DFT results

1. m-Hf$_{0.5}$Zr$_{0.5}$O$_2$ ($\bar{1}$01) slab in vacuum (P21/c, 8 cation layers), layered Hf/Zr ordering, 1 adsorbed H$_2$O per face, 35 Å² surface cell: one-shot HSE06 on r2SCAN+rVV10 orbitals and geometries (remark: the same calculation in r2SCAN+rVV10 missed its lab check) E$_{surf}$ (mean of both faces, relative to the crystal and free H2O at 0 K) 0.61 J m-2, integral adsorption energy per H$_2$O, starting from the uncovered film (negative for exothermic uptake) -1.756 eV
2. m-HfO$_2$ (110) slab in vacuum (P21/c, 8 cation layers), 2×1 lateral cell, bare surfaces: r2SCAN on r2SCAN+rVV10 geometries (remark: not checked against measurements) E$_{surf}$ (mean of both faces) 1.66 J m-2, energy with respect to the bulk monoclinic (P21/c) phase 491.1 meV per cation, abs. face-to-face vacuum-level offset 0.00 eV
3. freestanding (101)-oriented tetragonal ZrO$_2$ (P42/nmc) thin film with a thickness of 6 cation layers, indices in the a, b, c = 3.6, 3.6, 5.2 Å setting, adsorbate-free: LDA on r2SCAN+rVV10 geometries (remark: not checked against measurements) E$_{surf}$ (mean of both faces) 1.41 J m-2, energy with respect to the bulk monoclinic (P21/c) phase 388.7 meV per cation, total energy of the corresponding bulk phase relative to the bulk m-phase (P21/c) 54.7 meV per cation, abs. face-to-face vacuum-level offset 0.00 eV